Computed values

Er₂Sn₂O₇ pyrochlore, N dopant on an O site (next to 4 Er), 1 in 28 by DFT (PBEsol) => net spin magnetisation per cell 25 Bohr magnetons, largest single-site spin moment (m_max) 2.889 Bohr magnetons
CaMg₂Al₂N₄ (Cm, No. 8), neutral vacant Al site (site 2 of 2), 27-atom cell by DFT-LDA => net spin magnetisation per cell 2.937 Bohr magnetons, largest single-site spin moment (m_max) 0.416 Bohr magnetons